Simulation summary

- tetragonal mercury(II) tetrathiocyanatocobaltate(II) (HgCo(SCN)4) (I-4, no. 82): r²SCAN site moments (Co) 2.40 μB
- Ti4CoNi3 (Pmma): r²SCAN site moments (Co) -1.46 μB
- cubic Ga2Ni6H (Fm-3m, no. 225): r²SCAN site moments (Ni) 0.20 μB
- CeUCu2As2O2 (P4mm): r²SCAN site moments (Ce) 0.51 μB, site moments (U) 1.68 μB, site moments (Cu) -0.04 μB, site moments (O) -0.04 μB
- cubic Zn4RhTi (F-43m, no. 216): r²SCAN site moments (Ti) 0.88 μB, site moments (Rh) -0.05 μB
- cubic Ta3NpK4O12 (Im-3m, no. 229): r²SCAN site moments (Np) 1.76 μB
- trigonal Ce2PI2 (P-3m1, no. 164): r²SCAN+rVV10 site moments (Ce) 1.02 μB
- tetragonal ZnKRb2F6 (I4/m, no. 87): r²SCAN site moments (Zn) 0.28 μB
- monoclinic PuCuKBr6 (C2/c, no. 15): r²SCAN+U+rVV10 site moments (Cu) -0.19 μB, site moments (Pu) 4.27 μB
- monoclinic PdCsP4O12 (P21, no. 4): r²SCAN site moments (Pd) 0.62 μB
- rhombohedral Ir3MnRb2O12 (R-3m, no. 166): r²SCAN site moments (Mn) -2.32 μB, site moments (Ir) 0.60 μB
- orthorhombic ZrMnRbSe3 (Cmcm, no. 63): r²SCAN+rVV10 site moments (Mn) 3.90 μB, site moments (Zr) -0.30 μB
- GaCr3VSe8 (R3m): r²SCAN site moments (Ga) 0.04 μB, site moments (Cr) 2.85 μB, site moments (V) 1.62 μB
- Cs2FeO4 (Pnma): r²SCAN+U site moments (Fe) 1.43 μB
- tetragonal Pt12CrTi3 (P4/mmm, no. 123): r²SCAN site moments (Cr) 3.40 μB
- tetragonal Co2MnHf3 (P4/mmm, no. 123): r²SCAN site moments (Mn) -0.34 μB, site moments (Co) 1.32 μB